DFT results

FeMnB (Fmmm) by PW91 => density of states within about 0.2 eV of the Fermi energy 1.027 states/eV per atom, spin polarization near EF 16.52 %, largest atomic spin magnetic moment 1.756 μB
ZrTaC2 (P4/mmm), +1.6% biaxial strain in the (001) plane, other dimensions held by DFT-LDA => density of states within about 0.2 eV of the Fermi energy 0.297 states/eV per atom, average vF 7.329 10⁵ m/s
MnNiS₂ (R3m) by DFT-LDA (remark: not the ground state) => density of states within about 0.2 eV of the Fermi energy 0.782 states/eV per atom, average vF 2.490 10⁵ m/s, spin polarization near EF 4.94 %, largest atomic spin magnetic moment 1.859 μB
V6PtPd (P4/mmm), -0.5% biaxial strain in the (001) plane by GGA-PBE => density of states within about 0.2 eV of the Fermi energy 1.256 states/eV per atom, total energy per atom referenced to zero strain 0.384 meV/atom, mean in-plane stress σ∥ (positive = tensile) -0.902 GPa